{"compound": "MgRhCo2C (magnesium rhodium cobalt carbide)", "space_group": "P4/mmm", "system": "(001)-plane biaxial strain: +2.25%, cell clamped out of plane", "method": "GGA-PBEsol", "magnetization M [μB/atom]": 0.21}
{"compound": "Eu", "space_group": "P6_3/mmc", "method": "PBEsol+U", "magnetization M [μB/atom]": 7.52}
{"compound": "BaMnSb2", "space_group": "P4/nmm", "system": "on the lattice of SrMnSb2", "method": "GGA-PBEsol", "magnetization M [μB/atom]": 0.00}
{"compound": "intermetallic Sc3RhCo2", "space_group": "I4/mmm", "system": "at a pressure of 3 GPa", "method": "r²SCAN", "magnetization M [μB/atom]": 0.12}